Simulation summary

We ran HSE06 on triclinic BaCa2Ge3O9(001) surface (space group P-1, no. 2) (outermost layer O, subsurface 2 O, from the bulk band edges) and found that its ionization potential is 6.78 eV.
We ran HSE06 on tetragonal CaCrSi4O10(001) surface (space group P4/ncc, no. 130) (outermost layer half a plane of Ca, subsurface CrO4, from the bulk band edges) and found that its ionization potential is 4.74 eV.
We ran r²SCAN on orthorhombic Sr2LaTa3O11(010) surface (space group Immm, no. 71) (outermost layer half a plane of O, subsurface half a plane of O and Sr2LaTa3O3, from the bulk band edges) and found that its ionization potential is 7.39 eV.
When low-cristobalite gallium phosphate(110) surface (outermost layer GaO, subsurface O, from the bulk band edges) is calculated with r²SCAN, the ionization potential is 9.15 eV.
We ran HSE06 on the (100) surface of half-Heusler ScNiSb (space group F-43m) (ending in Ni over ScSb, from the bulk band edges) and found that its ionization potential is 3.68 eV.
We ran r²SCAN on the (30-1) surface of PrY3S6 (space group P21/m) (ending in S over 2 S, from the bulk band edges) (remark: 4f levels left out) and found that its ionization potential is 6.31 eV.
We ran HSE06 on the (001) surface of chalcopyrite ZnSnN2 (space group I-42d) (ending in Sn (out of ZnSn) over 2 N, from the bulk band edges) and found that its ionization potential is 5.68 eV.
We ran r²SCAN on cubic hafnium oxide(111) surface (outermost layer O, subsurface Hf, from the bulk band edges) and found that its ionization potential is 7.11 eV.